First-principles data

the gas-phase dissociation GaEtCl2 → GaEtCl + Cl by CCSD(T)//ωB97X-D3(BJ) (remark: not checked against measurements) → bond dissociation energy at 0 K 4.39 eV
the gas-phase dissociation RhH(PF3)4 → Rh(PF3)4 + H by PBE0-D3(BJ)//ωB97X-D3(BJ) (remark: not checked against measurements) → bond dissociation energy at 0 K 3.09 eV
gas-phase dissociation CrO2Me2 → CrO2Me + CH3 by ωB97M-V//ωB97X-D3(BJ) (remark: not checked against measurements; unsure, as CCSD(T) disagrees; the double hybrid and the other functionals disagree) → bond dissociation energy at 0 K 2.23 eV
the gas-phase dissociation SnMe3(O2CH) → SnMe2(O2CH) + CH3 by r²SCAN-D4//ωB97X-D3(BJ) (remark: not checked against measurements) → bond dissociation energy at 0 K 2.68 eV
SnO + O channel of gas-phase SnO2 dissociation by B2GP-PLYP-D3(BJ)//ωB97X-D3(BJ) (remark: not checked against measurements) → bond dissociation energy at 0 K 2.33 eV
gas-phase dissociation RuCpCl → RuCp + Cl by PBE0-D3(BJ)//ωB97X-D3(BJ) (remark: not checked against measurements) → bond dissociation energy at 0 K 4.89 eV
gas-phase dissociation InHMe2 → InMe2 + H by CCSD(T)//ωB97X-D3(BJ) (remark: not checked against measurements) → bond dissociation energy at 0 K 3.02 eV
gas-phase dissociation Ir(Me-amd)(cod) → Ir(Me-amd) + cod, Me-amd: N,N'-dimethylacetamidinato, cod: 1,5-cyclooctadiene by ωB97M-V//ωB97X-D3(BJ) (remark: not checked against measurements) → bond dissociation energy at 0 K 4.89 eV
the gas-phase dissociation GeClBr2 → GeBr2 + Cl by ωB97M-V//ωB97X-D3(BJ) (remark: not checked against measurements) → bond dissociation energy at 0 K 2.00 eV
CF3OCH3(g) dissociating to CF3(g) and OCH3(g), parent molecule: methyl trifluoromethyl ether by PBE0-D3(BJ)//ωB97X-D3(BJ) (remark: not checked against measurements) → bond dissociation energy at 0 K 4.21 eV
gas-phase dissociation Si(CH2SiMe3)(OMe)3 → Si(OMe)3 + CH2SiMe3 by r²SCAN-D4//ωB97X-D3(BJ) (remark: not checked against measurements) → bond dissociation energy at 0 K 3.87 eV
gas-phase dissociation AlMe2(O2CH) → AlMe(O2CH) + CH3 by CCSD(T)//ωB97X-D3(BJ) (remark: not checked against measurements) → bond dissociation energy at 0 K 3.70 eV
gas-phase dissociation ZnMe(GeH3) → Zn(GeH3) + CH3 by ωB97M-V//ωB97X-D3(BJ) (remark: not checked against measurements) → bond dissociation energy at 0 K 3.01 eV
gas-phase dissociation YCp2 → YCp + Cp by ωB97M-V//ωB97X-D3(BJ) (remark: not checked against measurements; a ground state's spin is unsure) → bond dissociation energy at 0 K 4.10 eV
the gas-phase dissociation ScOCl → ScCl + O by ωB97M-V//ωB97X-D3(BJ) (remark: not checked against measurements; a ground state's spin is unsure; spin-contaminated) → bond dissociation energy at 0 K 6.90 eV
TiF3(NH2)(g) dissociating to TiF3(g) and NH2(g) by ωB97M-V//ωB97X-D3(BJ) (remark: not checked against measurements) → bond dissociation energy at 0 K 3.42 eV